First-principles data

formula; space group; case; functional; remark; result
KAuF6 (potassium gold fluoride); R-3m; -; PET-MAD-S 1.6 (machine-learned potential); without LO-TO splitting; highest phonon wavenumber at q = 0 (without LO–TO splitting) 615 cm⁻¹
VNb2CN2; Amm2; -; PBEsol; -; "lowest ω_opt(Γ) (< 0 if imaginary) 226.1 cm⁻¹; λ 0.282; electronic mean free path ℓ at 300 K 5.946 nm"
ScInAl2N4; P-4m2; at 2.5 GPa; SevenNet-0 (machine-learned potential); -; atomic volume 12.7 Å³ per atom
CsCdP (cesium cadmium phosphide); P6_3/mmc; -; HSE06; -; "density ρ 4.634 g/cm3; mean NN distance 2.999 angstrom; cell length a 4.441 angstrom; unit cell dimension c 11.59 angstrom; mean bond length between the Cs site and its 12 nearest neighbours 3.870 angstrom"